compound	space group	system	functional	remark	result
HfZr3C4	Pm-3m	-	vdW-DF-cx	-	mean density of states in a window of roughly ±0.4 eV centred on E_F 0.154 states/eV per atom
HfZrCr2Mo2	Imm2	-	HSE03	-	mean density of states in a window of roughly ±0.4 eV centred on E_F 0.542 states/eV per atom; shear modulus (VRH average) 63.33 GPa; Young's modulus (Voigt–Reuss–Hill average) 172.1 GPa; ω_max(Γ) of the simulation cell 332.9 cm^-1; Poisson's ratio (Voigt–Reuss–Hill average) 0.359; longitudinal sound speed in the polycrystalline material 5.474 km s⁻¹
Zr3Co4Ge4	Immm	-0.8% biaxial strain in the (001) plane	r²SCAN+rVV10	-	mean density of states in a window of roughly ±0.4 eV centred on E_F 0.658 states/eV per atom; energy difference ΔE with respect to the unstrained lattice 2.083 meV atom⁻¹; half-trace of the in-plane stress tensor (compression negative) -3.000 GPa
Pd3In	Immm	-	DFT (r2SCAN)	-	mean density of states in a window of roughly ±0.4 eV centred on E_F 0.473 states/eV per atom
Cs2K2Cu3Ag	Pmm2	-	BEEF-vdW	-	mean density of states in a window of roughly ±0.4 eV centred on E_F 0.365 states/eV per atom; enthalpy of mixing ΔH_mix from the Pmm2 end members Cs4Cu3Ag and K4Cu3Ag 12.81 meV atom⁻¹
InGa2PSb2	Cm	-	DFT-PBEsol	-	mean density of states in a window of roughly ±0.4 eV centred on E_F 0.107 states/eV per atom
NbSn3S8	P-3m1	-	r²SCAN+D3(BJ)	-	mean density of states in a window of roughly ±0.4 eV centred on E_F 0.287 states/eV per atom; ω_max(Γ) of the simulation cell 342.2 cm^-1
GeSi5C5Sn	P3m1	(0001) in-plane biaxial strain of +1.6%, no out-of-plane cell relaxation	SCAN	-	mean density of states in a window of roughly ±0.4 eV centred on E_F 0.097 states/eV per atom
Y2ScRh3Ni3In3	Imm2	biaxial ε_∥ = +1%, (010) plane	r²SCAN+rVV10	-	mean density of states in a window of roughly ±0.4 eV centred on E_F 0.638 states/eV per atom; energy difference ΔE with respect to the unstrained lattice 2.122 meV atom⁻¹; half-trace of the in-plane stress tensor (compression negative) 1.953 GPa
Ba2Sb	I4/mmm	-	hybrid DFT (HSE06)	doubtful	mean density of states in a window of roughly ±0.4 eV centred on E_F 0.398 states/eV per atom
Ge-II	-	-	DFT (LDA)	-	mean density of states in a window of roughly ±0.4 eV centred on E_F 0.419 states/eV per atom; ω_max(Γ) of the simulation cell 210.0 cm^-1
LaGdY2Bi2	C2/m	-	DFT (r2SCAN)	-	mean density of states in a window of roughly ±0.4 eV centred on E_F 0.717 states/eV per atom; spin polarization P close to the Fermi level 0.05 %; ω_max(Γ) of the simulation cell 142.9 cm^-1; largest single-site spin moment (m_max) 7.737 Bohr magnetons; enthalpy of mixing ΔH_mix from the I4/mmm end members LaYBi and GdYBi 18.68 meV atom⁻¹